DFT results

ordered In₀.₅Ga₀.₅Te (P6₃mc, #186) | PBE+D3(BJ) | density: 5.603 g/cm³ | mean distance to the nearest neighbour: 2.695 Å | lattice constant a: 4.187 Å | lattice constant c: 17.17 Å | mean distance from the Te site to its 3 nearest neighbours: 2.773 Å